DFT results

formula & symmetry & system & method & remark & result & lab value \\
\hline
W7Ag & Cmmm & (100) surface, 7.9 Å film & r2SCAN & - & electron work function 4.2 eV & - \\
RhNiCu$_{2}$ & #119 & - & HSE06 & - & calculated electronic band gap 0.0 eV & - \\
Zr$_{6}$RuTe$_{2}$ & #189 & - & HSE12s & - & elastic stiffness c33 194.6 GPa; elastic stiffness c44 82.55 GPa; ν$_{H}$ 0.270; longitudinal wave velocity of the polycrystalline aggregate 5.298 km s⁻¹; polycrystalline transverse sound velocity 2.976 km s⁻¹; elastic Debye temperature θ$_{D}$ 355.3 K & - \\
HfGeSi$_{2}$O$_{8}$ & #71 & - & DD-r²SCANH & - & calculated largest energy gap near the Fermi level 5.860 eV; calculated HOMO-LUMO gap 5.860 eV & - \\
HfTaS2Se2 & #8 & free-standing 2D crystal, 1-layer & HISS & - & DOS within ~0.2 eV of E$_{F}$ 0.263 states/eV per atom & - \\
InGaAs$_{2}$ & #21 & - & LAK & - & calculated largest energy gap near the Fermi level 0.885 eV; calculated HOMO-LUMO gap 0.885 eV & Ga0.5In0.5As (alloy, F-43m): band gap 0.81 eV \\
KTlAu$_{2}$Te$_{2}$ & #164 & - & r2SCAN & - & a-axis lattice constant 4.704 Å; lattice parameter c 9.658 Å & - \\
keithconnite (Pd$_{20}$Te$_{7}$) & - & N replacing Te (12-fold site), 1 out of 7 & mBEEF & doubtful: it includes the strain energy of another functional's geometry & substitution energy 4.7 eV & - \\
(100) RbBaBr$_{3}$ surface & #59 & thickness t = 7.3 Å & HSE06 & - & surface energy γ 0.2 J/m2 & - \\
Ba2TaRuO6 & P4/mmm & - & PBEsol+DMFT & - & maximum dynamically screened moment of a d shell in the paramagnetic state 0.513 μB; maximum instantaneous local moment of a d shell 1.354 μB & - \\
(10$\bar{1}$0) Nb$_{2}$FeGa$_{3}$ surface & #194 & thickness t = 4.4 Å & PBEsol+DMFT & - & maximum dynamically screened moment of a d shell in the paramagnetic state 1.179 μB; maximum instantaneous local moment of a d shell 2.047 μB; effective mass enhancement 2.161 & - \\
Ga$_{2}$GeO$_{5}$ & #58 & S replacing O (site 2 of 4), 1 out of 20 & r²SCAN+rVV10 & - & substitution energy 3.2 eV & - \\
ScRhCu$_{2}$ & #123 & Mn replacing Rh, 1 out of 8 & r2SCAN & - & substitution energy 2.1 eV & - \\
Ba$_{6}$Au$_{3}$SbAs$_{2}$ & #71 & - & HSE06 & - & calculated electronic band gap 0.9 eV & - \\
Cs$_{2}$MgI$_{4}$ & #139 & - & PBEsol & - & hole effective mass (harmonic mean over directions) 1.112 m0; G$_{H}$ 5.29 GPa; Young's modulus (Voigt–Reuss–Hill average) 14.03 GPa; elastic stiffness c11 26.45 GPa; elastic stiffness c12 5.56 GPa & - \\
alpha-Li$_{2}$IrO$_{3}$ & #12 & Bi replacing Ir, 1 out of 6 & PBEsol & - & DOS within ~0.4 eV of E$_{F}$ 0.280 states/eV per atom & - \\